CaSO4 (P6222) by r2SCAN+rVV10 → density 2.59 g/cm3, signed distance to the hull of all other phases (positive above) 26 meV atom⁻¹, cohesive energy (E_coh) 5.20 eV atom⁻¹; vs observed: density = 2.61 g/cm³ (soluble anhydrite, 298 K); CaSO4 (Cmcm): cohesive energy = 2887.8 kJ/mol (298 K, standard enthalpy of atomisation)
Cs2SiSe4 (C2/m) by r2SCAN meta-GGA → density 3.96 g/cm3, signed distance to the hull of all other phases (positive above) -24 meV atom⁻¹, cohesive energy (E_coh) 3.35 eV atom⁻¹